Simulation summary

bare InP(110), surface In atom (bonded to 3 P, and to Cl of the adsorbate; 0.3 Å below the adsorbate-free surface's top heavy atom) beside the adsorbed product of the step MoO2Cl2 → MoO2Cl* + Cl*, coverage 0.68 per nm² by HSE06 ΔSCF on r2SCAN+rVV10 geometries (remark: its lab check passed, but had no case like this; its calibration, in a metal, may not carry over; the product may have lower forms) → In 3d5/2 core-electron binding energy (CEBE) from the adsorbate-free substrate's vacuum level on a scale anchored to one measured line 449.37 eV
fluorinated bixbyite In2O3(111) slab with 3.4 bridge-site F atoms per nm² of surface by PBEsol ΔSCF on r2SCAN+rVV10 geometries (remark: its lab check passed, but had no case like this; its calibration, in a metal, may not carry over) → In 3d5/2 core-level binding energy of an interior atom about 4 Å below the surface (relative to vacuum, calibrated against one experimental peak) 449.72 eV
bare non-crystalline InGaZnO4, surface In atom (bonded to 4 O, and to N of the adsorbate; 1.1 Å below the adsorbate-free surface's top heavy atom) beside intact adsorbed Hf(NMe2)4, coverage = 0.86/nm2 by PBEsol ΔSCF on r2SCAN+rVV10 geometries (remark: its lab check passed, but had no case like this; one small patch, and a learned potential made the glass; partly dissociated, with a bond stretched by over 18%; its calibration, in a metal, may not carry over) → In 3d5/2 core-electron binding energy (CEBE) from the adsorbate-free substrate's vacuum level on a scale anchored to one measured line 450.02 eV
low-cristobalite SiO2 (101) facet terminated by single silanols at 4.9/nm², In atom (in C6H20InN3; bonded to 3 N, and to 2 O of the surface) of reacted In(NMe2)3 (turned into C6H20InN3 (with H2 from the slab, on O)), coverage = 0.61/nm2 by PBEsol ΔSCF on r2SCAN+rVV10 geometries (remark: its lab check passed, but had no case like this; its calibration, in a metal, may not carry over; other products may be lower) → In 3d5/2 core-electron binding energy (CEBE) from the adsorbate-free substrate's vacuum level on a scale anchored to one measured line 450.56 eV